Simulation summary

Calculations on Cs2LiScF6:Cr³⁺ at 4 GPa with VASP and PySCF (embedded CASSCF) yield an E(²E) of 2.441 eV, a Stokes shift energy of the ⁴T_2 level of 0.358 eV and an E_em of 1.417 eV. Calculations on orthorhombic lanthanum palladium germanide (LaPdGe) in Pnma with DFT-r2SCAN yield a mass per unit volume of 8.01 g/cm3, an energy relative to competing phases of -39 meV atom⁻¹, an energy of cohesion of 4.99 eV/atom and a N(E_F) of 0.29 per eV per atom. With DFT-r2SCAN, we obtain for orthorhombic CsAsO2 (cesium metaarsenite) in Pbcm an E_form of -1.6 eV/atom. With optB86b-vdW, we obtain for rhombohedral LuOCl (lutetium oxychloride) in R-3m a volume of 18 Å^3/atom. Calculations on Pt3Ga/Re/Ir(111) at +1.2% strain, 150 °C with VASP (RPBE) yield a d-band center ε_d of -2.71 eV, a lowest swap energy with the first subsurface layer of 1.09 eV, an E_ads,CO of -1.04 eV, a stretching frequency ν(M–CO) at the on-top site of 442 cm⁻¹ and a C–O stretching frequency of atop CO of 2066 cm⁻¹. Calculations on AlInSb2 with DFT-PBEsol yield an excess energy over the binary phases of 6.7 meV atom⁻¹. With HSE (25% exact exchange in Si, 33% in Ge) defect energies with mass action, we obtain for gallium-doped germanium with a dopant concentration of 10^20.35 cm⁻³, grown at 900 °C under a hydrogen partial pressure of 10^−2.5 bar (remark: in holes, at the solubility limit) a log₁₀ of the upper limit on doping in cm⁻³ of 20.72. Calculations on beta-PtO2 in Pnnm with DFT-r2SCAN yield a calculated lowest direct bandgap of 1.09 eV. Calculations on tetragonal potassium aluminum sulfide (KAlS2) in I4/mcm with DFT-r2SCAN yield a volume of 23 Å^3/atom. With DFT-PBE, we obtain for Pa3As in Pm-3m a volume of 22 Å^3/atom. Calculations on monoclinic titanium niobium selenide (TiNbSe4) in Cm with r²SCAN+rVV10 (remark: the magnetic order is undecided) yield a maximum local magnetic moment of 0.42 μB, a μ_0M of 0.09 T, a magnitude of the spin polarization at the Fermi level of 75 % and an energy gain of the FM state over the most stable alternative spin configuration of 0.0 meV per magnetic atom. Calculations on orthorhombic SrAl2S4 (strontium thioaluminate) in Cccm with DFT-r2SCAN yield an E_form of -1.7 eV/atom.